Calculated properties

Rh5Ge2Si in Pbam by r²SCAN => density 10.32 g/cm³, energy above competing phases 19 meV/atom, cohesive energy 5.52 eV/atom, states at Fermi level 0.58 per eV per atom
Y2Zr3Ge4 in Pnma by r²SCAN => density 6.50 g/cm³, energy above competing phases 9 meV/atom, cohesive energy 5.51 eV/atom, states at Fermi level 0.56 per eV per atom
LaIr5 in P6/mmm by r²SCAN => density 17.11 g/cm³, energy above competing phases 81 meV/atom, cohesive energy 6.90 eV/atom, states at Fermi level 1.24 per eV per atom
La3AlO in Pm-3m by r2SCAN+rVV10 => density 6.04 g/cm³, energy above competing phases -34 meV/atom, cohesive energy 5.34 eV/atom, states at Fermi level 0.48 per eV per atom
Ba3TiO5 in I4/mcm by r²SCAN => density 5.64 g/cm³, energy above competing phases -7 meV/atom, cohesive energy 5.95 eV/atom
Rh4Ga13 in C2/m by r²SCAN => density 8.14 g/cm³, energy above competing phases 58 meV/atom, cohesive energy 3.82 eV/atom, states at Fermi level 0.26 per eV per atom
Ba8Sr7Bi8ZnIn8O48 in P1 by B3LYP => density 7.06 g/cm³, energy above competing phases 32 meV/atom
SrTi2Bi2O in P4/mmm by PBEsol => density 7.65 g/cm³, energy above competing phases 46 meV/atom, states at Fermi level 0.60 per eV per atom
Fe2Ga3 in P-3m1 by revTPSS => density 7.54 g/cm³, states at Fermi level 0.41 per eV per atom
In3MoO7 in P21 by r2SCAN+U => density 6.87 g/cm³, energy above competing phases 81 meV/atom
Pd6S in P-31c by r2SCAN+rVV10 => density 10.54 g/cm³, energy above competing phases 12 meV/atom, cohesive energy 4.40 eV/atom, states at Fermi level 0.58 per eV per atom
RuIr7 in Fm-3m by r²SCAN => density 21.26 g/cm³, energy above competing phases 6 meV/atom, cohesive energy 7.05 eV/atom, states at Fermi level 0.83 per eV per atom
Pt3Te2 in P-3m1 by r²SCAN => density 11.67 g/cm³, energy above competing phases 98 meV/atom, cohesive energy 4.52 eV/atom, states at Fermi level 0.46 per eV per atom
Sr3In8Sn3 in Immm by r2SCAN+rVV10 => density 6.42 g/cm³, energy above competing phases 31 meV/atom, cohesive energy 3.07 eV/atom, states at Fermi level 0.33 per eV per atom
zinc-blende aluminum phosphide by r²SCAN => density 2.34 g/cm³, energy above competing phases -587 meV/atom, cohesive energy 4.23 eV/atom [lab value: density = 2.424 g/cm³ (zincblende, calculated from unit cell), cohesive energy = 4.2 eV per atom (zincblende)]
TlNi3O6 in C2/m by r²SCAN => density 6.77 g/cm³, cohesive energy 4.27 eV/atom
thortveitite-type scandium pyrogermanate by r²SCAN => density 4.20 g/cm³, energy above competing phases 11 meV/atom, cohesive energy 6.01 eV/atom
GdNiO2 in C2/m by r2SCAN+U => density 6.41 g/cm³, energy above competing phases 297 meV/atom
ZrTaSi in Pnma by PBEsol => density 9.47 g/cm³, energy above competing phases -28 meV/atom, states at Fermi level 0.63 per eV per atom
Sr3Ag2In3 in Cmcm by r²SCAN => density 5.78 g/cm³, energy above competing phases 37 meV/atom, cohesive energy 2.74 eV/atom, states at Fermi level 0.66 per eV per atom
TlAg7Zn16Ga8S32 in I-42m by r2SCANh => density 4.47 g/cm³, energy above competing phases 36 meV/atom
PbY5Te4 in I4/m by r2SCAN+rVV10 => density 6.57 g/cm³, energy above competing phases 7 meV/atom, cohesive energy 4.93 eV/atom, states at Fermi level 0.43 per eV per atom
ThHf2Co9 in R-3m by r²SCAN => density 11.22 g/cm³, energy above competing phases 35 meV/atom, cohesive energy 5.26 eV/atom, states at Fermi level 1.05 per eV per atom
NaGeSbO5 in C2/c by r2SCAN+rVV10 => density 5.06 g/cm³, energy above competing phases -8 meV/atom, cohesive energy 4.65 eV/atom
CaTaO2N (calcium tantalum oxynitride) in Pmc21 by r²SCAN => density 7.23 g/cm³, energy above competing phases 1 meV/atom, cohesive energy 6.77 eV/atom
Sc3HgO in Pm-3m by r2SCAN+rVV10 => density 6.94 g/cm³, energy above competing phases -93 meV/atom, cohesive energy 4.92 eV/atom, states at Fermi level 0.43 per eV per atom
ordered In0.5Al0.5Sb in I-42d by r²SCAN => density 4.98 g/cm³, energy above competing phases 1 meV/atom, cohesive energy 3.03 eV/atom
W3NiB3 in Cmcm by r²SCAN => density 14.85 g/cm³, energy above competing phases -8 meV/atom, cohesive energy 7.17 eV/atom, states at Fermi level 0.28 per eV per atom
MoIn31P32 in P-43m by r2SCAN+rVV10 => density 4.76 g/cm³, energy above competing phases 44 meV/atom, cohesive energy 3.47 eV/atom
Tb3Be2Ge4 in C2/m by r²SCAN => density 7.75 g/cm³, energy above competing phases 95 meV/atom, states at Fermi level 0.33 per eV per atom
Ti7W(CO3)16 in P-1 by r²SCAN => density 2.93 g/cm³, energy above competing phases 73 meV/atom, cohesive energy 6.06 eV/atom
beta-hafnium oxide phosphate by r²SCAN => density 5.50 g/cm³, energy above competing phases 5 meV/atom, cohesive energy 6.58 eV/atom